First-principles data

compound, space group, theory, shear elastic modulus [GPa], elastic modulus (E) [GPa], Poisson ratio, ρ [g/cc], bulk modulus −V(∂P/∂V) [GPa], universal anisotropy index A^U, expt.
C10H12CuN4O4, P21/c, r2SCAN+rVV10, 9.1, 23.3, 0.28, 1.82, 16.2, 4.4, -
PtRhNiMo, No. 119, DFT (r2SCAN), 127, 331, 0.30, 13.7, 282, 0.65, -
Al₃PdMn₂, No. 123, DFT (r2SCAN), 69.6, 171, 0.23, 5.89, 104, 1.8, -
Sm₂BaTe₄, No. 62, r2SCAN+rVV10, 20.3, 52.3, 0.29, 6.16, 40.9, 0.21, -
ordered Mg₀.₂₅Zn₀.₇₅S, No. 6, DFT (r2SCAN), 29.9, 78.9, 0.32, 3.56, 72.6, 0.18, -
NaCl-type cerium monosulfide, -, DFT (r2SCAN), 44.9, 112, 0.25, 5.84, 75.2, 2.0, "density 5.9 g/cm³ (cubic, 293 K), bulk modulus 82 GPa (powder, isothermal, static compression)"
MgNi2In2, Pmmn, DFT (r2SCAN), 42.8, 112, 0.30, 7.16, 94.2, 0.16, -
Pd₆Ca₂Si₃, No. 189, DFT (r2SCAN), 41.5, 111, 0.34, 6.89, 114, 0.10, -